Computed values

compound & symmetry & case & theory & remark & result \\
\hline
BaV2P2 & I4/mmm & - & AM05 & - & average DOS within approximately ±0.4 eV of the Fermi level 0.700 states/eV per atom \\
K$_{3}$ZnF$_{6}$ & I4/m & neutral native F interstitial, supercell of 30 atoms & DFT-HSE06 & - & average DOS within approximately ±0.4 eV of the Fermi level 0.375 states/eV per atom \\
Ta$_{3}$Co$_{4}$Ge$_{2}$Si$_{2}$ & Immm & - & HSE12s & - & average DOS within approximately ±0.4 eV of the Fermi level 0.313 states/eV per atom \\
Ga$_{6}$Sn & P4/nbm & - & mBEEF & - & average DOS within approximately ±0.4 eV of the Fermi level 0.366 states/eV per atom \\
La$_{2}$Ir$_{3}$AgSb$_{4}$ & C222 & - & DFT-PBEsol & - & average DOS within approximately ±0.4 eV of the Fermi level 0.477 states/eV per atom \\
Ba3Sc2ZrO9 & P-3m1 & neutral Ba vacancy (site 1 of 2), 30-atom cell & DFT-PBEsol & - & average DOS within approximately ±0.4 eV of the Fermi level 0.965 states/eV per atom \\
Hf2ZrC2N & P-3m1 & neutral Zr-on-Hf antisite, 24-atom cell & mBEEF & - & average DOS within approximately ±0.4 eV of the Fermi level 0.153 states/eV per atom \\
ordered LaRh$_{2}$Ga$_{1.5}$Al$_{0.5}$ & P-4m2 & neutral antisite Al on the Rh sublattice (site 1 of 3), supercell of 30 atoms & DFT-PBEsol & - & average DOS within approximately ±0.4 eV of the Fermi level 0.633 states/eV per atom \\
CaLa2CoO6 & R-3 & - & vdW-DF-C09 & - & average DOS within approximately ±0.4 eV of the Fermi level 0.409 states/eV per atom; spin polarization around the Fermi energy -84.34 %; highest spin magnetic moment among all atomic sites 0.782 Bohr magnetons \\
HfZr$_{2}$MoN$_{4}$ & P3m1 & neutral antisite Zr on the Hf sublattice, supercell of 32 atoms & optPBE-vdW & - & average DOS within approximately ±0.4 eV of the Fermi level 0.531 states/eV per atom \\
BiSb$_{2}$GaTe$_{6}$ & P1 & Se at the Te position (site 2 of 6), 1/18 substitution & DFT (LDA) & doubtful: the cells may differ in a second way, such as a distortion that only some of them made, so their differences needn't come from the stated change & average DOS within approximately ±0.4 eV of the Fermi level 0.198 states/eV per atom \\
W$_{2}$Ag$_{2}$CuAl$_{3}$ & P4mm & Ti at the W position (next to 4 Ag, 4 Al and 4 Cu), 1/8 substitution & GAM & - & average DOS within approximately ±0.4 eV of the Fermi level 0.658 states/eV per atom \\